Computed values

CH₂CHCCH₂_ads on ruthenium (101̄5); rev-vdW-DF2; net Bader charge of the adsorbate -0.66 e; Δφ on adsorption at 1.35 nm² per adsorbate -0.39 eV; upper end of the adsorbate's harmonic vibrational spectrum 2995 cm⁻¹
CH3CH2OH adsorbed on Mo(110) precovered with 5.3 Br per nm², 1.12 nm² cell; rev-vdW-DF2 (remark: the layer rearranges into a higher form than its reference, and a lower one may exist); net Bader charge of the adsorbate 0.01 e; ΔΦ_ads -0.62 eV; upper end of the adsorbate's harmonic vibrational spectrum 3532 cm⁻¹
SiPh(OMe)3 adsorbed on dried amorphous SiO2, with strained, exposed Si and 1.4 free OH per nm², intact molecule, surface coverage 0.69 nm^-2; r2SCAN+rVV10 (remark: one small patch, and a learned potential made the glass; the surface is metastable, as it has a lower form; at best metastable, as a reacted form is lower in r2SCAN+rVV10); net Bader charge of the adsorbate 0.05 e; ΔE_vac on adsorption -1.04 eV